DFT results

compound & system & theory & remark & result \\
\hline
(101)-oriented α-cristobalite SiO2 with a single-silanol surface concentration of 4.9 × 10¹⁴ cm⁻² & C atom (in C6H17N2OZr; bonded to 3 H and N; C-N 1.45 Å) of the adsorbed product of the step O-Zr(NEtMe)3* + H2O → O-Zr(NEtMe)2(OH)* + HNEtMe (earlier: Zr(NEtMe)4 binds at O-H and loses NEtMe as HNEtMe), surface coverage 0.61 nm⁻² & PBEsol ΔSCF on r2SCAN+rVV10 geometries & not checked against measurements; the product may have lower forms & core-level C 1s binding-energy shift (relative to C bonded to 3 H and N in gaseous Zr(NEtMe)4) 0.41 eV \\
bare alpha-Al2O3 (0001) & C atom (in C3H9OSi; bonded to 3 H and O) of reacted SiMe3(OMe) (split into C3H9OSi (on Al and O) and CH3 (on Al)), surface coverage 0.73 nm⁻² & r2SCAN ΔSCF on r2SCAN+rVV10 geometries & not checked against measurements; other products may be lower & core-level C 1s binding-energy shift (relative to C bonded to 3 H and O in gaseous SiMe3(OMe)) 0.10 eV; initial-state part of the C 1s shift (relative to C bonded to 3 H and O in gaseous SiMe3(OMe)) 1.04 eV; final-state (screening) part of the C 1s shift (relative to C bonded to 3 H and O in gaseous SiMe3(OMe)) -0.94 eV \\
pristine Ir(111) & C atom (bonded to 3 F and C; C-F 1.34 to 1.35 Å, C-C 1.53 Å) of intact adsorbed hexafluoroacetylacetone (enol), surface coverage 0.98 nm⁻² & r2SCAN ΔSCF on r2SCAN+rVV10 geometries & not checked against measurements & core-level C 1s binding-energy shift (relative to C bonded to 3 F and C in gaseous Hhfac, 1.32, 1.34, 1.35 and 1.54 Å from its heavy neighbours, after adding the adsorbate-free surface's work function) -2.27 eV; initial-state part of the C 1s shift (relative to C bonded to 3 F and C in gaseous Hhfac, 1.32, 1.34, 1.35 and 1.54 Å from its heavy neighbours, after adding the adsorbate-free surface's work function) -0.12 eV; final-state (screening) part of the C 1s shift (relative to C bonded to 3 F and C in gaseous Hhfac, 1.32, 1.34, 1.35 and 1.54 Å from its heavy neighbours, after adding the adsorbate-free surface's work function) -2.15 eV \\
hydroxylated monoclinic HfO2(-111), with 2.3 terminal OH and 2.3 bridging OH per nm² & C atom (bonded to 2 H, O and C) of intact adsorbed SiMe3(OEt), coverage 0.76 per nm² & PBEsol ΔSCF on r2SCAN+rVV10 geometries & not checked against measurements & core-level C 1s binding-energy shift (relative to C bonded to 2 H, O and C in gaseous SiMe3(OEt)) -0.46 eV \\
pristine monoclinic ZrO2(-111) & C atom (bonded to 3 H and Si; one of 2 alike) of intact adsorbed SiMe2(NMe2)2, surface coverage 0.75 nm⁻² & PBEsol ΔSCF on r2SCAN+rVV10 geometries & not checked against measurements & core-level C 1s binding-energy shift (relative to C bonded to 3 H and Si in gaseous SiMe2(NMe2)2) -0.03 eV \\
pristine Ru(0001) & C atom (in C6H18N3Ti; bonded to 3 H and N; C-N 1.44 Å) of the adsorbed product of the step Ti(NMe2)4 → Ti(NMe2)3* + NMe2*, surface coverage 0.99 nm⁻² & PBEsol ΔSCF on r2SCAN+rVV10 geometries & not checked against measurements; the product may have lower forms; the hole is probably overscreened in this small cell & core-level C 1s binding-energy shift (relative to C bonded to 3 H and N in gaseous Ti(NMe2)4, after adding the adsorbate-free surface's work function) -0.22 eV \\
silicon (100) surface in the 2×1 reconstruction with one hydrogen atom bonded to each dimer atom & C atom (in C4H9O; bonded to 3 H and C) of reacted butanal (turned into C4H9O (with H from the slab, on Si)), surface coverage 0.85 nm⁻² & PBEsol ΔSCF on r2SCAN+rVV10 geometries & not checked against measurements; other products may be lower & core-level C 1s binding-energy shift (relative to C bonded to 3 H and C in gaseous butanal) -1.36 eV \\
InGaZnO4 (amorphous, 6.9 surface OH per nm²) & C atom (bonded to H and 2 C; one of 5 alike) of intact adsorbed aniline, surface coverage 0.86 nm⁻² & HSE06 ΔSCF on r2SCAN+rVV10 geometries & not checked against measurements; one small patch, and a learned potential made the glass; the surface is metastable, as it has a lower form & core-level C 1s binding-energy shift (relative to C bonded to H and 2 C in gaseous aniline, 1.39 and 1.39 Å from its heavy neighbours) 0.20 eV \\